| Formula | Space group | Case | Theory | Remark | E$_f$ [eV] |
|---|---|---|---|---|---|
| AsPdY | P4/nmm | neutral interstitial N atom ($\mathrm{N_{i}}$), 24-atom cell, from the pure elements | HSE06 | doubtful: it includes the strain energy of another functional's geometry | 1.16 |
| ZrBi | P213 | neutral N interstitial, 32-atom cell, Zr-rich | r2SCAN | - | -0.82 |
| SrPb2SnTe4 | P4/mmm | neutral Sn-on-Te antisite (next to 2 Pb and 4 Sn), 32-atom cell, from the pure elements | PET-MAD-S 1.6 (machine-learned potential) | - | 1.67 |
| AsHfPTi | P6$_3$mc | neutral Ti interstitial ($\mathrm{Ti_{i}}$), 32-atom cell, from the pure elements | PBEsol | - | 2.03 |
| BiGe$_2$Y$_2$ | P4/mbm | neutral antisite Y on the Bi sublattice (YBi), 30-atom cell, from the pure elements | PET-OMat-S (machine-learned potential) | - | -0.85 |
| Cd$_4$HgMgS$_6$ | Cm | neutral S monovacancy (VS) (site 4 of 6), 36-atom cell, from the pure elements | LAK | doubtful: it includes the strain energy of another functional's geometry | 1.81 |
| Cl$_3$CuRb | C2/c | neutral Cl interstitial ($\mathrm{Cl_{i}}$), 40-atom cell, from the pure elements | MACE-MPA-0 (machine-learned potential) | doubtful | 0.51 |
| MgPbSn4Se6 | P2/m | neutral O interstitial, 24-atom cell, from the pure elements | rSCAN | doubtful: it includes the strain energy of another functional's geometry | -1.08 |
| BiInSb$_6$Te$_{12}$ | P1 | neutral Te monovacancy (VTe) (site 1 of 12), 40-atom cell, from the pure elements | mBEEF | doubtful: it includes the strain energy of another functional's geometry | 1.38 |
| Mn2GeS4 | Fd-3m | neutral Ge-on-Mn antisite, 28-atom cell, from the pure elements | r2SCAN | - | 2.08 |
| AsGa$_4$N$_3$ | Pm | neutral As monovacancy (VAs) (site 1 of 2), 32-atom cell, from the pure elements | PBEsol | - | -0.34 |
| Hf2ZrC3 | P-3m1 | neutral Zr vacancy, 36-atom cell, from the pure elements | mBEEF | doubtful: it includes the strain energy of another functional's geometry | 9.61 |
| V3C | Pmmn | neutral C interstitial, 32-atom cell, C-rich | r2SCAN | - | -0.41 |
| NZr$_4$ | Pm$\bar{3}$m | neutral Zr monovacancy (VZr) (12-fold site), 40-atom cell, N-rich | HSE06 | doubtful: it includes the strain energy of another functional's geometry | 1.34 |
| ZrAuGa2 | P4/mmm | neutral Ga vacancy, 32-atom cell, from the pure elements | r2SCAN | - | 1.47 |
| Pb$_5$Se$_6$Sn | P$\bar{3}$m1 | neutral Pb monovacancy (VPb) (site 2 of 3), 36-atom cell, from the pure elements | PET-OMat-S (machine-learned potential) | - | 1.38 |
| Al$_2$CuPt$_2$ | P4/mbm | neutral Cu monovacancy (VCu), 30-atom cell, from the pure elements | OFR2 | doubtful: it includes the strain energy of another functional's geometry | 0.27 |
| Na$_2$NiO$_4$Sn | P2/m | neutral Na monovacancy (VNa) (site 2 of 2), 32-atom cell, from the pure elements | LDA | doubtful: it includes the strain energy of another functional's geometry | 2.43 |
| TaMoCuAl$_8$ | Cm | Cu$_\text{Al}^{0}$ defect (next to 7 Al, 3 Cu and 2 Mo), 33-atom host supercell, chemical potentials taken from the elemental phases | PBEsol | - | 0.43 |
| Ag$_6$BaIn$_6$ | C2/m | neutral antisite Ba on the In sublattice (BaIn) (site 1 of 3), 26-atom cell, from the pure elements | r2SCAN | - | 0.66 |
| MgO$_2$Zn | Pmc2$_1$ | neutral Mg interstitial ($\mathrm{Mg_{i}}$), 32-atom cell, from the pure elements | PBEsol | - | 1.49 |
| CrIr$_6$Ti | P$\bar{6}$m2 | neutral interstitial C atom ($\mathrm{C_{i}}$), 24-atom cell, from the pure elements | PBEsol | - | 1.93 |
| AlHf$_2$Ni$_9$ | P4/mmm | neutral Ni monovacancy (VNi) (site 4 of 4), 48-atom cell, from the pure elements | AM05 | doubtful: it includes the strain energy of another functional's geometry | 1.92 |
| Ge₆SSeTe₄ | P1, #1 | neutral tellurium vacancy defect (site 1 of 4), 24-atom supercell, elemental reference states | HSE06 | doubtful: it includes the strain energy of another functional's geometry | 2.05 |
| MoGeSi | P4/nmm | neutral Ge-on-Si antisite, 24-atom cell, from the pure elements | rSCAN | doubtful: it includes the strain energy of another functional's geometry | 0.77 |
| CsSr2Nb3O10 | P4/mmm | neutral O vacancy (5-fold site), 32-atom cell, from the pure elements | r2SCAN | - | 5.63 |
| TiMo3Se7Te | P1 | neutral O interstitial, 24-atom cell, from the pure elements | rVV10 | - | -1.63 |
| Ag$_3$AuY$_4$ | P4/mmm | neutral antisite Y on the Au sublattice (YAu), 32-atom cell, from the pure elements | mBEEF | doubtful: it includes the strain energy of another functional's geometry | 3.72 |
| Ga$_3$La$_2$Pt$_4$Zn | P$\bar{4}$m2 | neutral antisite La on the Ga sublattice (LaGa) (5-fold site), 30-atom cell, from the pure elements | PBEsol | - | 1.73 |
| Pd2AuIn | P4/mmm | neutral H interstitial, 32-atom cell, from the pure elements | PET-OMAD-S (machine-learned potential) | - | 0.07 |
| AlGa$_5$Sb$_6$ | Pm | neutral antisite Ga on the Sb sublattice (GaSb) (site 2 of 6), 24-atom cell, from the pure elements | r2SCAN+SOC | doubtful: it includes the strain energy of another functional's geometry | 1.40 |
| S$_3$Sn$_2$Te | P1 | neutral S monovacancy (VS) (site 2 of 6), 24-atom cell, from the pure elements | MACE-MPA-0 (machine-learned potential) | doubtful: it includes the strain energy of another functional's geometry | 1.29 |